Calculated properties

compound	symmetry	system	expt.	method	computed VBM–CBM gap [eV]
defect chalcopyrite CdGa2Se4	-	-	band gap = 2.43 eV (single crystal, photoelectric measurements)	DD-RSH-CAM with spin-orbit coupling	2.73
NiMnRh2O6	R3	-	-	r²SCAN+U	0.96
Ba2 Br1 O3 Tl1	P63/mmc, No. 194	-	-	hybrid DFT (HSE06)	2.65
I1 Mo1 S1	P-1, No. 2	-	-	hybrid DFT (HSE06)	0.80
Li4 S4 Sn1	I41, No. 80	-	Li4 S4 Sn1 (orthorhombic, Pnma): band gap = 3.54 eV	TASK	2.94
Rb1 Sb1	P3121, No. 152	start: r²SCAN	Rb1 Sb1 (phase not stated): band gap = 0.88 eV	GW (G₀W₀@r²SCAN)	1.74
vacancy-ordered double perovskite K2PdCl6	-	-	-	DD-r²SCANH with spin-orbit coupling	3.08
wurtzite CdSe	P63mc, No. 186	-	band gap = 1.74 eV (300 K)	HSEsol	1.48
Ba2 Lu1 Nb1 O6	I4/m, No. 87	-	-	DD-RSH-CAM with spin-orbit coupling	5.64
As1 Ta4 Te5	C2/m, No. 12	-	-	r²SCAN+rVV10	0.00
Cd1 Sb2 Sr2	Cmc21, No. 36	-	-	hybrid DFT (HSE06)	1.25
Cs4BiBr3	C2/m	-	-	HSE06+D3	1.04